First-principles data

According to ωB97X-D3(BJ), gaseous SeBr(NH2)⁻ (doublet, in loosely held pieces, anion of: amidobromoselenium) has a Se-Br internuclear distance of 4.817 Å and a Se-N internuclear distance of 1.764 Å. At the ωB97X-D3(BJ) level, gaseous SeBr2⁻ (doublet, anion of: selenium dibromide) shows a center–ligand internuclear distance R(Se–Br) of 2.527 Å and a Br–Se–Br angle of 151 deg.